First-principles data

Within r2SCAN-D4//ωB97X-D3(BJ), dissociative electron ionisation of isolated BH2(CO) (products: BH2, CO⁺, 2 e⁻) (remark: not checked against measurements) is found to have a thermochemical reaction threshold ΔE(0 K) of 16.44 eV.
Within PBE0-D3(BJ)//ωB97X-D3(BJ), the reaction ZrFCl3(g) + e⁻ → ZrFCl2⁺(g) + Cl(g) + 2e⁻ (remark: not checked against measurements) is found to have a thermochemical reaction threshold ΔE(0 K) of 12.78 eV.
the reaction IrBr2(g) + e⁻ → IrBr(g) + Br⁻(g) was studied in PBE0-D3(BJ)//ωB97X-D3(BJ) (remark: not checked against measurements), where its thermochemical reaction threshold ΔE(0 K) equals 0.23 eV.
Within ωB97M-V//ωB97X-D3(BJ), the gas-phase dissociative electron attachment e⁻ + dmae → CH2NMe2⁻ + HCHO (parent molecule: 2-dimethylaminoethoxyl radical) (remark: not checked against measurements) is found to have a thermochemical reaction threshold ΔE(0 K) of 0.51 eV.
the gas-phase dissociative ionization e⁻ + Zr(MeCp)(OMe) → Zr(OMe) + MeCp⁺ + 2 e⁻ was studied in ωB97M-V//ωB97X-D3(BJ) (remark: not checked against measurements; a ground state's spin is unsure), where its thermochemical reaction threshold ΔE(0 K) equals 12.34 eV.
the process FeO(OH)2(g) + e⁻ → Fe(OH)2(g) + O⁺(g) + 2e⁻ was studied in B2GP-PLYP-D3(BJ)//ωB97X-D3(BJ) (remark: not checked against measurements; the double hybrid and the other functionals disagree; spin-contaminated), where its thermochemical reaction threshold ΔE(0 K) equals 15.44 eV.
Within r2SCAN-D4//ωB97X-D3(BJ), the process AsBr2(g) + e⁻ → AsBr(g) + Br⁺(g) + 2e⁻ (remark: not checked against measurements) is found to have a thermochemical reaction threshold ΔE(0 K) of 14.52 eV.
the gas-phase dissociative electron attachment e⁻ + MoBr(CO)4 → Mo(CO)4 + Br⁻ was studied in r2SCAN-D4//ωB97X-D3(BJ) (remark: not checked against measurements), where its thermochemical reaction threshold ΔE(0 K) equals -0.74 eV.
the dissociative attachment of a free electron to WClBr2 (gas phase, products WClBr⁻ and Br) was studied in ωB97M-V//ωB97X-D3(BJ) (remark: not checked against measurements; a ground state's spin is unsure), where its thermochemical reaction threshold ΔE(0 K) equals 1.85 eV.
the dissociative attachment of a free electron to SeH(SH) (gas phase, products Se(SH)⁻ and H) was studied in r2SCAN-D4//ωB97X-D3(BJ) (remark: not checked against measurements), where its thermochemical reaction threshold ΔE(0 K) equals 0.90 eV.
Within r2SCAN-D4//ωB97X-D3(BJ), the gas-phase dissociative ionization e⁻ + AcOtBu → OtBu + CH3CO⁺ + 2 e⁻ (parent molecule: tert-butyl acetate) is found to have a thermochemical reaction threshold ΔE(0 K) of 11.05 eV.
Within ωB97M-V//ωB97X-D3(BJ), the gas-phase dissociative ionization e⁻ + Rh(Me-amd)2 → Rh(Me-amd)⁺ + Me-amd + 2 e⁻ (Me-amd: N,N'-dimethylacetamidinato) (remark: not checked against measurements) is found to have a thermochemical reaction threshold ΔE(0 K) of 10.15 eV.